{"formula": "AlInBeTeSe3", "sg": "No. 1", "xc": "DFT (r2SCAN)", "lattice constant a [Å]": 5.737, "lattice constant b [Å]": 5.771, "lattice constant c [Å]": 6.730, "density [g/cm³]": 4.704, "mean distance to the nearest neighbour [Å]": 2.360, "shortest distance from Se to its first shell of neighbours [Å]": 2.255}
{"formula": "InGaS3", "sg": "Cmc21", "case": "-1% uniaxial strain along [100]", "xc": "MACE-MPA-0+D3(BJ) (machine-learned potential)", "remark": "without LO-TO splitting", "highest zone-center phonon [cm-1]": 371}
{"formula": "Hg2Cd4S4TeSe", "sg": "No. 1", "case": "+1.5% (001) biaxial strain", "xc": "DFT (r2SCAN)", "lowest optical phonon at the zone centre (negative if imaginary) [cm⁻¹]": 26.92}
{"formula": "Ba2ScTiO6", "sg": "Fm-3m", "xc": "DFT (r2SCAN)", "Poisson's ratio (Hill average)": 0.260, "longitudinal speed of sound in a polycrystal [km/s]": 6.896, "transverse speed of sound in a polycrystal [km/s]": 3.926, "elastic Debye temperature [K]": 543.2}
{"formula": "HfCdN2", "sg": "No. 166", "xc": "DFT (r2SCAN)", "lowest optical phonon at the zone centre (negative if imaginary) [cm⁻¹]": 66.55, "mean electronic relative permittivity": 8.466, "long-wavelength refractive index (mean over directions)": 2.910}
{"formula": "SnGaSb", "sg": "No. 164", "xc": "DFT (LDA)", "remark": "without LO-TO splitting", "highest zone-center phonon [cm-1]": 250}
{"formula": "SnAgSr", "sg": "No. 194", "xc": "hybrid DFT (HSE06)", "bulk modulus [GPa]": 40}
{"formula": "PbSi3CGe3", "sg": "No. 160", "xc": "DFT (PBEsol)", "remark": "without LO-TO splitting", "highest zone-center phonon [cm-1]": 729}